DFT results

1. NiYCa (space group #63), partner: Ru(0001), face: (1 0 0): a learned potential, on a structure that it relaxed and DFT didn't work of adhesion to Ru(0001) from a machine-learning potential (structure relaxed with the potential, not with DFT) 2.74 J m-2, wetting ratio with Ru(0001) from a machine-learned potential (structure relaxed with that potential, not with DFT) 0.42, MLIP interfacial energy with Ru(0001) (MLIP-relaxed geometry, no DFT relaxation) 1.55 J m-2